DFT results

At the r²SCAN level, SrMg4In4 (P42/nmc) shows a resistivity × MFP, worst axis of 85.4 ×10⁻¹⁶ Ω m².